Q: What does PET-OMat-S (machine-learned potential) give for ZnMn2TiO6 (R3) (+1.5% biaxial strain in the (0001) plane)?
A: The volume is 11.0 Å^3/atom.

Q: What does MACE-MPA-0 (machine-learned potential) give for MnFe₈Pd₂Ni (Pmm2) (under uniaxial strain of -1.2% in the [001] direction)?
A: The energy relative to the unstrained structure is 0.386 meV/atom and the uniaxial stress (tension positive) is -0.815 GPa.

Q: What does SevenNet-l3i5 (machine-learned potential) give for Mg₃Ga₂O₆ (R3m)?
A: The K_0 is 140 GPa.

Task: estimate the PBEsol result for Fe₄Co₃ (I4/mmm) (under 16 GPa pressure).
Answer: volume 10.3 Å^3/atom

Task: estimate the PBEsol result for Al2GeO (I-42d).
Answer: volume 15.7 Å^3/atom

Q: What does LDA give for WPd4 (I4/m)?
A: The calculated energy gap is 0.00 eV.

Q: What does HISS give for ScNi₄Zn (F4̄3m) (under biaxial strain of +1.5% in the (001) plane)?
A: The volume is 12.6 Å^3/atom.

Q: What does PBEsol give for La₄RuNi₃ (Pmm2)?
A: The Θ_D (elastic) is 156.4 K.

Q: What does r2SCAN give for Y₂SbO₂ (I4/mmm)?
A: The D(E) averaged from about 0.2 eV below to about 0.2 eV above E_F is 0.128 states/eV per atom.

Task: estimate the MS-B86bl result for niobium tetrachloride (C2/m).
Answer: calculated minimum direct band gap 1.220 eV

Task: estimate the r2SCAN result for CePtSi (I4₁md) (under 3 GPa pressure).
Answer: unit cell dimension a 4.080 Å, cell length c 14.60 Å, density 9.927 g cm⁻³, ⟨d_NN⟩ 2.631 Å, shortest Ce–neighbor distance in the first coordination shell 3.120 Å and distance from Ce to its farthest first-shell neighbor 3.198 Å
Experimentally, CePtSi (LaPtSi type, I41md) at ambient pressure has a = 4.202, c = 14.484 Å.

Q: What does r2SCAN+rVV10 give for WRe₂S₂Se₂Te₂ (P3m1)?
A: The density is 8.976 g cm⁻³, the ⟨d_NN⟩ is 2.536 Å, the unit cell dimension a is 3.266 Å, the cell length c is 41.39 Å and the ⟨d_NN⟩ (Re site, 6-fold coordination) is 2.613 Å.

Q: What does HISS give for A15 Cr₃Rh (under biaxial strain of +1% in the (001) plane)?
A: The calculated energy gap is 0.00 eV.
In experiments on unstrained Cr3Rh (A15, Pm-3n), the band gap is 0 eV (a metal, no gap).

Task: estimate the PBEsol+DMFT result for WTi2IrO8 (Cmm2) (at 15 GPa).
Answer: calculated energy gap 0.00 eV

Q: What does r2SCAN+D3(BJ) give for C₄Cl₆Ge₂O₄Ru (P2₁/c) (under 4 GPa pressure) (remark: doubtful)?
A: The effective mass of electrons is 6.04 m₀.

Task: estimate the LDA result for Ti₄TaC₅ (I4/m) (under 10 GPa pressure).
Answer: D(E) averaged from about 0.2 eV below to about 0.2 eV above E_F 0.220 states/eV per atom